Computed values

GGA-PBEsol gives Al_3/TiC(100) (clean surface) (unreacted with the surface) (remark: the same calculation in r2SCAN+rVV10 missed its lab check) an energy difference between heaped or upright and flat-lying structures (former minus latter) of 0.88 eV.
rev-vdW-DF2 gives a 6-atom Mn nanocluster on β-Si3N4(10-10) whose surface holds 4.5 NH2 and 4.5 NH per nm² (unreacted with the surface) (remark: the same calculation in r2SCAN+rVV10 missed its lab check; its magnetic state differs between methods; the flat form isn't level) an energy difference between heaped or upright and flat-lying structures (former minus latter) of -2.67 eV.